RPBE//rev-vdW-DF2 predicts that the reaction NiCp(NO)(g) + 2 Al(CH3)3(g) → NiAl(s) + Al(CH3)2Cp(g) + HCN(g) + CO(g) + 3/2 H2(g) + 2 CH4(g) (remark: this method missed its lab check, putting depositions too far uphill) has a ΔEel for the reaction of -1.35 eV, a reaction free energy at 200 °C with each gas at 1 bar of -3.52 eV, a reaction free energy at 300 °C with each gas at 1 bar of -3.90 eV and a reaction free energy at 400 °C with each gas at 1 bar of -4.29 eV. r2SCAN+rVV10//rev-vdW-DF2 gives the reaction 2 RhAl(s) + [RhCl3]2(g) → 4 Rh(s) + [AlCl3]2(g) (remark: this method missed its lab check, putting depositions too far uphill) a ΔEel for the reaction of -6.32 eV, a reaction free energy at 200 °C with each gas at 1 bar of -6.14 eV, a reaction free energy at 300 °C with each gas at 1 bar of -6.11 eV and a reaction free energy at 400 °C with each gas at 1 bar of -6.08 eV. RPBE//rev-vdW-DF2 gives the reaction Ti(CH3CH(CH3)O)4(g) + Si2H6(g) → TiSi2(s) + 4 CH3C(CH3)O(g) + 5 H2(g) (remark: this method missed its lab check, putting depositions too far uphill) a ΔEel for the reaction of 4.27 eV, a reaction free energy at 200 °C with each gas at 1 bar of -1.17 eV, a reaction free energy at 300 °C with each gas at 1 bar of -2.14 eV and a reaction free energy at 400 °C with each gas at 1 bar of -3.11 eV. rev-vdW-DF2 gives the reaction 4 Cu(s) + O2(g) → 2 Cu2O(s) (remark: not checked against measurements) a ΔEel for the reaction of -2.82 eV, a reaction free energy at 200 °C with each gas at 1 bar of -2.08 eV, a reaction free energy at 300 °C with each gas at 1 bar of -1.93 eV and a reaction free energy at 400 °C with each gas at 1 bar of -1.79 eV. r2SCAN+rVV10//rev-vdW-DF2 predicts that the reaction 20 CoSi2(s) + Co(iPr-amd)2(g) → Si3N4(s) + 21 CoSi(s) + 16 SiC(s) + 17 H2(g) (iPr-amd: N,N'-diisopropylacetamidinate) (remark: this method missed its lab check, putting depositions too far uphill) has a ΔEel for the reaction of -9.68 eV, a reaction free energy at 200 °C with each gas at 1 bar of -20.98 eV, a reaction free energy at 300 °C with each gas at 1 bar of -22.57 eV and a reaction free energy at 400 °C with each gas at 1 bar of -24.15 eV. rev-vdW-DF2 gives the reaction Mo(N(CH3)2)4(g) + 8 SiHCl3(g) → MoSi2(s) + 6 SiCl4(g) + 4 CH3NCH2(g) + 6 H2(g) (remark: this method missed its lab check, putting depositions too far uphill) a ΔEel for the reaction of 1.83 eV, a reaction free energy at 200 °C with each gas at 1 bar of -2.88 eV, a reaction free energy at 300 °C with each gas at 1 bar of -3.68 eV and a reaction free energy at 400 °C with each gas at 1 bar of -4.50 eV. optB88-vdW//rev-vdW-DF2 predicts that the reaction MoO2Br2(g) + 1/2 chd(g) → Mo(s) + 1/3 C6H6(g) + CO2(g) + 2 HBr(g) (chd: 1,3-cyclohexadiene) (remark: this method missed its lab check, putting depositions too far uphill) has a ΔEel for the reaction of 1.69 eV, a reaction free energy at 200 °C with each gas at 1 bar of 0.41 eV, a reaction free energy at 300 °C with each gas at 1 bar of 0.19 eV and a reaction free energy at 400 °C with each gas at 1 bar of -0.04 eV. rev-vdW-DF2 gives the reaction 2 Ru(acac)2(CO)2(g) + 8 H2(g) + 3 SiH4(g) → Ru2Si3(s) + 10 C2H4(g) + 4 CO(g) + 8 H2O(g) (acac: acetylacetonate) (remark: this method missed its lab check, putting depositions too far uphill) a ΔEel for the reaction of 2.13 eV, a reaction free energy at 200 °C with each gas at 1 bar of -4.32 eV, a reaction free energy at 300 °C with each gas at 1 bar of -5.91 eV and a reaction free energy at 400 °C with each gas at 1 bar of -7.45 eV. rev-vdW-DF2 predicts that the reaction Rh(MeCp)(chd)(g) + 5/4 HCHO(g) → Rh(s) + 2 C6H6(g) + 5/4 CO(g) + 11/4 H2(g) (chd: 1,3-cyclohexadiene) (remark: this method missed its lab check, putting depositions too far uphill) has a ΔEel for the reaction of 0.16 eV, a reaction free energy at 200 °C with each gas at 1 bar of -2.67 eV, a reaction free energy at 300 °C with each gas at 1 bar of -3.14 eV and a reaction free energy at 400 °C with each gas at 1 bar of -3.62 eV. RPBE//rev-vdW-DF2 predicts that the reaction Ir(MeCp)(chd)(g) + 12 (CH3)2NNH2(g) → Ir(s) + 12 CH3NCH2(g) + 12 HCN(g) + 39/2 H2(g) (chd: 1,3-cyclohexadiene) (remark: this method missed its lab check, putting depositions too far uphill) has a ΔEel for the reaction of 16.26 eV, a reaction free energy at 200 °C with each gas at 1 bar of -10.81 eV, a reaction free energy at 300 °C with each gas at 1 bar of -15.26 eV and a reaction free energy at 400 °C with each gas at 1 bar of -19.77 eV. rev-vdW-DF2 gives the reaction Sc(MeCp)3(g) + 3 Al(CH3)3(g) → Al3Sc(s) + 9/2 cyclo[C(CH2)CHCHCHCH](g) + 21/2 H2(g) (remark: this method missed its lab check, putting depositions too far uphill) a ΔEel for the reaction of 11.14 eV, a reaction free energy at 200 °C with each gas at 1 bar of 3.70 eV, a reaction free energy at 300 °C with each gas at 1 bar of 2.54 eV and a reaction free energy at 400 °C with each gas at 1 bar of 1.36 eV. rev-vdW-DF2 predicts that the reaction 2 RuAl(s) + Ru(dmbd)(CO)3(g) → Al2O3(s) + 3 Ru(s) + 13/2 C(s) + 5/2 CH4(g) (dmbd: 2,3-dimethylbutadiene) (remark: this method missed its lab check, putting depositions too far uphill) has a ΔEel for the reaction of -11.06 eV, a reaction free energy at 200 °C with each gas at 1 bar of -11.17 eV, a reaction free energy at 300 °C with each gas at 1 bar of -11.17 eV and a reaction free energy at 400 °C with each gas at 1 bar of -11.16 eV. RPBE//rev-vdW-DF2 predicts that the reaction 7/4 TiI4(g) + 1/2 Si2Cl6(g) + 7/2 H2(g) → TiSi(s) + 3/4 TiCl4(g) + 7 HI(g) (remark: this method missed its lab check, putting depositions too far uphill) has a ΔEel for the reaction of 4.66 eV, a reaction free energy at 200 °C with each gas at 1 bar of 3.05 eV, a reaction free energy at 300 °C with each gas at 1 bar of 2.76 eV and a reaction free energy at 400 °C with each gas at 1 bar of 2.47 eV. r2SCAN+rVV10//rev-vdW-DF2 gives the reaction Ru(CH2CHCHCH2)(PhEt)(g) + 2 N2H4(g) → Ru(s) + PhEt(g) + 4 HCN(g) + 5 H2(g) (PhEt: ethylbenzene) (remark: this method missed its lab check, putting depositions too far uphill) a ΔEel for the reaction of 4.21 eV, a reaction free energy at 200 °C with each gas at 1 bar of -1.88 eV, a reaction free energy at 300 °C with each gas at 1 bar of -2.87 eV and a reaction free energy at 400 °C with each gas at 1 bar of -3.88 eV. RPBE//rev-vdW-DF2 predicts that the reaction Ir(acac)(CO)2(g) + 2 AlCl3(g) + 2 H2(g) → IrAl(s) + Al(acac)Cl2(g) + 2 CO(g) + 4 HCl(g) (acac: acetylacetonate) (remark: this method missed its lab check, putting depositions too far uphill) has a ΔEel for the reaction of 1.24 eV, a reaction free energy at 200 °C with each gas at 1 bar of -0.12 eV, a reaction free energy at 300 °C with each gas at 1 bar of -0.39 eV and a reaction free energy at 400 °C with each gas at 1 bar of -0.66 eV. r2SCAN+rVV10//rev-vdW-DF2 gives the reaction 31 NiCp2(g) + 12 SiHCl3(g) + 167 H2(g) → Ni31Si12(s) + 155 C2H4(g) + 36 HCl(g) (remark: this method missed its lab check, putting depositions too far uphill) a ΔEel for the reaction of -22.45 eV, a reaction free energy at 200 °C with each gas at 1 bar of -11.86 eV, a reaction free energy at 300 °C with each gas at 1 bar of -14.18 eV and a reaction free energy at 400 °C with each gas at 1 bar of -15.86 eV. optB88-vdW//rev-vdW-DF2 gives the reaction 22 Mo(s) + MoO2(acac)2(g) → 10 Mo2C(s) + 3 MoO2(s) + 7 H2(g) (acac: acetylacetonate) (remark: this method missed its lab check, putting depositions too far uphill) a ΔEel for the reaction of -9.86 eV, a reaction free energy at 200 °C with each gas at 1 bar of -14.22 eV, a reaction free energy at 300 °C with each gas at 1 bar of -14.74 eV and a reaction free energy at 400 °C with each gas at 1 bar of -15.29 eV. optB88-vdW//rev-vdW-DF2 predicts that the reaction Ta((CH3)3CN)(N(CH3)2)3(g) + 3/2 [Al(N(CH3)2)3]2(g) → Al3Ta(s) + CH3C(CH2)CH3(g) + 13/2 HN(CH3)2(g) + 9/2 CH3NCH2(g) + 2 HCN(g) + 3/2 H2(g) (remark: this method missed its lab check, putting depositions too far uphill) has a ΔEel for the reaction of 15.91 eV, a reaction free energy at 200 °C with each gas at 1 bar of 4.83 eV, a reaction free energy at 300 °C with each gas at 1 bar of 2.75 eV and a reaction free energy at 400 °C with each gas at 1 bar of 0.68 eV. optB88-vdW//rev-vdW-DF2 gives the reaction Co(acac)2(g) + Al(CH3)3(g) → CoAl(s) + 9/5 CH2CCHCCH(g) + 4 CO(g) + 79/10 H2(g) (acac: acetylacetonate) (remark: this method missed its lab check, putting depositions too far uphill) a ΔEel for the reaction of 13.14 eV, a reaction free energy at 200 °C with each gas at 1 bar of 3.54 eV, a reaction free energy at 300 °C with each gas at 1 bar of 1.94 eV and a reaction free energy at 400 °C with each gas at 1 bar of 0.32 eV. optB88-vdW//rev-vdW-DF2 predicts that the reaction 3 Ir(EtCp)(cod)(g) + 5 SiH4(g) → Ir3Si5(s) + 3 cyclo[C(CHCH3)CHCHCHCH](g) + 3 CHCCCH(g) + 6 C2H2(g) + 41/2 H2(g) (cod: 1,5-cyclooctadiene) (remark: this method missed its lab check, putting depositions too far uphill) has a ΔEel for the reaction of 26.07 eV, a reaction free energy at 200 °C with each gas at 1 bar of 5.30 eV, a reaction free energy at 300 °C with each gas at 1 bar of 1.70 eV and a reaction free energy at 400 °C with each gas at 1 bar of -1.96 eV. optB88-vdW//rev-vdW-DF2 predicts that the reaction Pt(CH3)2(cod)(g) + SiH3N(CH3)2(g) → PtSi(s) + CH3NCH2(g) + 5 C2H2(g) + 6 H2(g) (cod: 1,5-cyclooctadiene) (remark: this method missed its lab check, putting depositions too far uphill) has a ΔEel for the reaction of 12.40 eV, a reaction free energy at 200 °C with each gas at 1 bar of 4.00 eV, a reaction free energy at 300 °C with each gas at 1 bar of 2.56 eV and a reaction free energy at 400 °C with each gas at 1 bar of 1.10 eV. RPBE//rev-vdW-DF2 gives the reaction 3 Mo(PF3)6(g) + 2 SiHCl3(g) → Mo3Si(s) + SiCl4(g) + 18 PF3(g) + 2 HCl(g) (remark: this method missed its lab check, putting depositions too far uphill) a ΔEel for the reaction of 5.83 eV, a reaction free energy at 200 °C with each gas at 1 bar of -7.89 eV, a reaction free energy at 300 °C with each gas at 1 bar of -10.47 eV and a reaction free energy at 400 °C with each gas at 1 bar of -13.00 eV. rev-vdW-DF2 predicts that the reaction NbCp(CO)4(g) + 2 SiH3CH3(g) → NbSi2(s) + 5/3 CH3CCH(g) + 4 CO(g) + 7/6 H2(g) + 2 CH4(g) (remark: this method missed its lab check, putting depositions too far uphill) has a ΔEel for the reaction of 3.62 eV, a reaction free energy at 200 °C with each gas at 1 bar of -0.37 eV, a reaction free energy at 300 °C with each gas at 1 bar of -1.17 eV and a reaction free energy at 400 °C with each gas at 1 bar of -1.95 eV. optB88-vdW//rev-vdW-DF2 predicts that the reaction IrCl(CO)3(g) → Ir(s) + 3/2 C(s) + 3/2 CO2(g) + 1/2 Cl2(g) (remark: this method missed its lab check, putting depositions too far uphill) has a ΔEel for the reaction of -0.83 eV, a reaction free energy at 200 °C with each gas at 1 bar of -1.08 eV, a reaction free energy at 300 °C with each gas at 1 bar of -1.13 eV and a reaction free energy at 400 °C with each gas at 1 bar of -1.18 eV.